r²SCAN predicts that orthorhombic Au2Sb [Cmcm] has a N(E_F) of 0.39 per eV per atom.
r2SCAN+U gives rhombohedral La2MgNiO6 [R-3] an EFG tensor eigenvalue V_zz for La of 5.05 ×10²¹ V/m², an asymmetry parameter of the electric field gradient at La of 0.00, a size of the La NMR quadrupolar coupling C_Q of 25.1 MHz, a highest-frequency La NQR line of 5.39 MHz, an EFG tensor eigenvalue V_zz for Mg of 0.22 ×10²¹ V/m² and an asymmetry parameter of the electric field gradient at Mg of 0.00.
r²SCAN predicts that La3PdSn3 [C2/m] has a volume per atom of 29.1 Å³ per atom.
r²SCAN predicts that orthorhombic CaAgIn [Imm2] has a distance between the nearest silver and indium atoms of 2.79 Å, a distance between the nearest calcium and silver atoms of 3.27 Å and a distance between the nearest calcium and indium atoms of 3.30 Å.
r2SCAN+rVV10 shifted to the HSE06 gap predicts that tetragonal Cs2Hg6S7 [P42nm] has a theoretical blueshift of the absorption onset from the bandgap of 0.05 eV, an E_onset (direct absorption, α = 10/μm) of 2.75 eV, a direct optical absorption coefficient α at λ = 589 nm of 5.6 per μm and an ideal solar conversion efficiency of a 0.5 micron thick PV cell without phonon-assisted absorption of 28.8 %.
r²SCAN predicts that BaMg5In2 [Immm] has a reflectivity at 450 nm of 67 %, a reflectivity at 550 nm of 65 %, a reflectivity at 633 nm of 63 % and a reflectivity at 650 nm of 64 %.
r²SCAN gives orthorhombic CaHfNi2Al4 [Amm2] a reflectivity at 450 nm of 52 %, a reflectivity at 550 nm of 55 %, a reflectivity at 633 nm of 54 % and a reflectivity at 650 nm of 53 %.
r²SCAN predicts that Fe2NbSn [Fm-3m] has a wavelength at the reflectance minimum of 560 nm and a reflectance at the dip of 46 %.